Computed values

| formula | case | method | remark | CBM depth below vacuum [eV] |
|---|---|---|---|---|
| Pb3GeSe4 | two-dimensional crystal | HSE06@PBE | doubtful | 2.92 |